Computed values

CsKNaH<sub>2</sub>F [I4mm] by SevenNet-0 (machine-learned potential) (remark: doubtful: the cell and its end members may not have kept one structure) -> ΔH<sub>mix</sub> relative to CsNa<sub>2</sub>H<sub>2</sub>F (Immm) and CsK<sub>2</sub>H<sub>2</sub>F (Immm) -4.650 meV/atom